According to rev-vdW-DF2, Pt substituting for one Al atom at a depth of 2.2 Å in Al/Rh-terminated RhAl(110) has a h_Pt above the clean-surface top atomic plane of -2.15 angstrom, an off-centre displacement of the platinum atom of 0.03 angstrom, a shortest d(Pt–Rh) of 2.60 angstrom, a shortest d(Pt–Al) of 2.94 angstrom, a net charge on platinum (Bader partitioning) of -0.58 e and a maximal displacement magnitude among host atoms of 0.14 angstrom. At the rev-vdW-DF2 level, a single substitutional Pt impurity in the surface plane of Ir(111) shows a h_Pt above the clean-surface top atomic plane of 0.10 angstrom, an off-centre displacement of the platinum atom of 0.10 angstrom, a shortest d(Pt–Ir) of 2.76 angstrom, a net charge on platinum (Bader partitioning) of -0.20 e and a maximal displacement magnitude among host atoms of 0.03 angstrom.